HfO2:Ce (Pca2₁, Ce on 3.12% of cation sites), zero stress, single Hf31CeO64 SQS, single domain, axis 1 ∥ long axis, axis 3 ∥ P (fluorite reference) by LDA (remark: not checked against measurements) → elastic modulus C11 424 GPa, elastic modulus C22 415 GPa, elastic modulus C33 398 GPa, elastic modulus C23 142 GPa, elastic modulus C13 136 GPa, elastic modulus C12 173 GPa
gas-phase reaction AlCl → Al + Cl by a collision-limit estimate on ωB97M(2)//PBE0-D3(BJ) (remark: not checked against measurements) → log10 of the upper limit to the high-pressure-limit rate constant (s⁻¹) at 200 °C -40.8, log10 of the upper limit to the high-pressure-limit rate constant (s⁻¹) at 300 °C -31.0, log10 of the upper limit to the high-pressure-limit rate constant (s⁻¹) at 400 °C -24.1
CH2CHCHO/Ru(0001) by r2SCAN+rVV10//rev-vdW-DF2 (remark: the same calculation in rev-vdW-DF2 missed its lab check on binding energies) → harmonic-oscillator adsorption free energy at 10 Pa, 200 °C -1.50 eV, harmonic-oscillator adsorption free energy at 10 Pa, 300 °C -1.22 eV, harmonic-oscillator adsorption free energy at 10 Pa, 400 °C -0.94 eV
amorphous In-Ga-Zn oxide (In:Ga:Zn = 1:2:1), H on metal at interstitial H (charge -1) by r2SCAN (remark: such values missed their lab check, which had only other elements; a learned potential made the glass; most sites include a lasting rearrangement of the glass; most sites probably have a lower form) → average absolute value of C_Q(²H) across 15 sites 0.059 MHz, ²H nuclear quadrupole coupling constant C_Q (absolute value, minimum over 15 sites) 0.031 MHz, largest ²H NMR quadrupolar coupling magnitude C_Q in a set of 15 sites 0.080 MHz, standard deviation (1σ) of the magnitude of the ²H quadrupolar coupling constant C_Q over 15 sites 0.014 MHz, size of the quadrupole coupling C_Q of ²H (mean over the 6 sites where it's bonded to 1 Ga and 1 Zn) 0.062 MHz, size of the quadrupole coupling C_Q of ²H (mean over the 4 sites where it's bonded to 1 In and 1 Zn) 0.053 MHz